Calculated properties

HSE gives Ta5Sn (Cmmm) (remark: doubtful: it includes the strain energy of another functional's geometry) a formation energy of -0.10 eV/atom.